substitutional Cl on the O site in amorphous Ga-Zn-O (Ga:Zn = 5:1), O site, first coordination shell in the undefected structure: 3 Ga at 1.85, 1.85, 1.89 Å / hybrid DFT (HSE06) (remark: a learned potential made the glass; not checked against measurements; one site in one model; a lower form of another sort isn't counted) / reaction energy for filling the oxygen vacancy with ½Cl2 (charge state 0 → +1, Fermi level at the CBM, negative if favorable): 0.05 eV / reaction energy for filling the oxygen vacancy with ½Cl2 (charge state +2 → +1, Fermi level at the CBM, negative if favorable): -0.29 eV